AMSET without the carriers' screening of phonons (r2SCAN's bands fitted to HSE06's, with spin-orbit coupling) gives YAgCu4O8 (space group I-4) (temperature: 900, bands: hse06, carriers: electrons, doping: 19) a mobility of electrons at 900 K by AMSET of 5 cm²/(V s), a mobility of electrons at 900 K by AMSET along the second-best axis of 6 cm²/(V s), a share of polar phonons in the pure crystal's scattering of electrons at 900 K of 90 %, a rate at which polar phonons scatter electrons in the pure crystal at 900 K of 128.2 per ps, a mobility with 10¹⁹ electrons per cm³ at 900 K by AMSET of 5 cm²/(V s) and a conductivity with 10¹⁹ electrons per cm³ at 900 K by AMSET of 7 S/cm.
AMSET without the carriers' screening of phonons (r2SCAN's bands fitted to HSE06's, with spin-orbit coupling) gives Se2S (space group C2) (temperature: 900, bands: hse06, carriers: electrons, doping: 19) a mobility of electrons at 900 K by AMSET of 6 cm²/(V s), a mobility of electrons at 900 K by AMSET along the second-best axis of 4 cm²/(V s), a share of polar phonons in the pure crystal's scattering of electrons at 900 K of 27 %, a rate at which polar phonons scatter electrons in the pure crystal at 900 K of 74.2 per ps, a mobility with 10¹⁹ electrons per cm³ at 900 K by AMSET of 5 cm²/(V s) and a conductivity with 10¹⁹ electrons per cm³ at 900 K by AMSET of 8 S/cm.
AMSET without the carriers' screening of phonons (r2SCAN's bands fitted to HSE06's, with spin-orbit coupling) predicts that Cu2AuTaTe4 (space group P-42m) (temperature: 900, bands: hse06, carriers: electrons, doping: 19) has a mobility of electrons at 900 K by AMSET of 25 cm²/(V s), a mobility of electrons at 900 K by AMSET along the second-best axis of 29 cm²/(V s), a share of polar phonons in the pure crystal's scattering of electrons at 900 K of 81 %, a rate at which polar phonons scatter electrons in the pure crystal at 900 K of 41.5 per ps, a mobility with 10¹⁹ electrons per cm³ at 900 K by AMSET of 18 cm²/(V s) and a conductivity with 10¹⁹ electrons per cm³ at 900 K by AMSET of 29 S/cm.
AMSET without the carriers' screening of phonons (r2SCAN's bands fitted to HSE06's, with spin-orbit coupling) predicts that Ag2AlBO4 (space group I-4) has a mobility of electrons at 900 K by AMSET of 10 cm²/(V s), a peak power factor with electrons at 900 K by AMSET of 2.9 μW/(cm K²), a Seebeck coefficient with 10¹⁹ electrons per cm³ at 900 K by AMSET of -317 μV/K, a peak figure of merit with electrons at 900 K for an assumed lattice of 0.21, a mobility of electrons at 900 K by AMSET along the second-best axis of 10 cm²/(V s) and a rate at which polar phonons scatter electrons in the pure crystal at 900 K of 407.8 per ps.
AMSET without the carriers' screening of phonons (r2SCAN's bands fitted to HSE06's, with spin-orbit coupling) gives WMoTe4 (space group P-6m2) (temperature: 900, bands: hse06, carriers: electrons, doping: 19) a mobility of electrons at 900 K by AMSET of 61 cm²/(V s), a mobility of electrons at 900 K by AMSET along the second-best axis of 76 cm²/(V s), a share of polar phonons in the pure crystal's scattering of electrons at 900 K of 70 %, a rate at which polar phonons scatter electrons in the pure crystal at 900 K of 23.5 per ps, a mobility with 10¹⁹ electrons per cm³ at 900 K by AMSET of 37 cm²/(V s) and a conductivity with 10¹⁹ electrons per cm³ at 900 K by AMSET of 59 S/cm.
AMSET without the carriers' screening of phonons (r2SCAN's bands fitted to HSE06's, with spin-orbit coupling) gives CaMg4SnBi2 (space group Amm2) a mobility of electrons at 900 K by AMSET of 38 cm²/(V s), a peak power factor with electrons at 900 K by AMSET of 23.2 μW/(cm K²), a Seebeck coefficient with 10¹⁹ electrons per cm³ at 900 K by AMSET of -119 μV/K, a peak figure of merit with electrons at 900 K for an assumed lattice of 0.79, a mobility of electrons at 900 K by AMSET along the second-best axis of 42 cm²/(V s) and a rate at which polar phonons scatter electrons in the pure crystal at 900 K of 126.9 per ps.
AMSET without the carriers' screening of phonons (r2SCAN's bands fitted to HSE06's, with spin-orbit coupling) gives platinum(II) iodide (space group R-3) a mobility of electrons at 900 K by AMSET of 4 cm²/(V s), a Seebeck coefficient with 10¹⁹ electrons per cm³ at 900 K by AMSET of -555 μV/K, a mobility of electrons at 900 K by AMSET along the second-best axis of 4 cm²/(V s), a rate at which polar phonons scatter electrons in the pure crystal at 900 K of 122.7 per ps, a share of polar phonons in the pure crystal's scattering of electrons at 900 K of 86 % and a conductivity with 10¹⁹ electrons per cm³ at 900 K by AMSET of 5 S/cm.
AMSET without the carriers' screening of phonons (r2SCAN's bands fitted to HSE06's, with spin-orbit coupling) gives Ag2AuGe5P6 (space group I-42m) (temperature: 900, bands: hse06, carriers: electrons, doping: 19) a mobility of electrons at 900 K by AMSET of 193 cm²/(V s), a mobility of electrons at 900 K by AMSET along the second-best axis of 191 cm²/(V s), a share of polar phonons in the pure crystal's scattering of electrons at 900 K of 90 %, a rate at which polar phonons scatter electrons in the pure crystal at 900 K of 27.4 per ps, a mobility with 10¹⁹ electrons per cm³ at 900 K by AMSET of 148 cm²/(V s) and a conductivity with 10¹⁹ electrons per cm³ at 900 K by AMSET of 239 S/cm.
AMSET without the carriers' screening of phonons (r2SCAN's bands fitted to HSE06's, with spin-orbit coupling) predicts that CsGe7P15 (space group R3m) (temperature: 900, bands: hse06, carriers: electrons, doping: 19) has a mobility of electrons at 900 K by AMSET of 52 cm²/(V s), a mobility of electrons at 900 K by AMSET along the second-best axis of 50 cm²/(V s), a share of polar phonons in the pure crystal's scattering of electrons at 900 K of 87 %, a rate at which polar phonons scatter electrons in the pure crystal at 900 K of 57.0 per ps, a mobility with 10¹⁹ electrons per cm³ at 900 K by AMSET of 39 cm²/(V s) and a conductivity with 10¹⁹ electrons per cm³ at 900 K by AMSET of 63 S/cm.
AMSET without the carriers' screening of phonons (r2SCAN's bands fitted to HSE06's, with spin-orbit coupling) predicts that Cs2ZnO2 (space group Ibam) (temperature: 900, bands: hse06, carriers: electrons, doping: 19) has a mobility of electrons at 900 K by AMSET of 6 cm²/(V s), a mobility of electrons at 900 K by AMSET along the second-best axis of 6 cm²/(V s), a share of polar phonons in the pure crystal's scattering of electrons at 900 K of 93 %, a rate at which polar phonons scatter electrons in the pure crystal at 900 K of 769.5 per ps, a mobility with 10¹⁹ electrons per cm³ at 900 K by AMSET of 5 cm²/(V s) and a conductivity with 10¹⁹ electrons per cm³ at 900 K by AMSET of 9 S/cm.
AMSET without the carriers' screening of phonons (r2SCAN's bands fitted to HSE06's, with spin-orbit coupling) predicts that AgCu2Sc3Se6 (space group C2/m) has a mobility of electrons at 900 K by AMSET of 5 cm²/(V s), a peak power factor with electrons at 900 K by AMSET of 17.6 μW/(cm K²), a Seebeck coefficient with 10¹⁹ electrons per cm³ at 900 K by AMSET of -539 μV/K, a peak figure of merit with electrons at 900 K for an assumed lattice of 0.96, a mobility of electrons at 900 K by AMSET along the second-best axis of 5 cm²/(V s) and a rate at which polar phonons scatter electrons in the pure crystal at 900 K of 302.6 per ps.
AMSET without the carriers' screening of phonons (r2SCAN's bands fitted to HSE06's, with spin-orbit coupling) gives sulvanite-type copper tantalum telluride (temperature: 900, bands: hse06, carriers: electrons, doping: 19) a mobility of electrons at 900 K by AMSET of 29 cm²/(V s), a mobility of electrons at 900 K by AMSET along the second-best axis of 29 cm²/(V s), a share of polar phonons in the pure crystal's scattering of electrons at 900 K of 74 %, a rate at which polar phonons scatter electrons in the pure crystal at 900 K of 30.6 per ps, a mobility with 10¹⁹ electrons per cm³ at 900 K by AMSET of 19 cm²/(V s) and a conductivity with 10¹⁹ electrons per cm³ at 900 K by AMSET of 31 S/cm.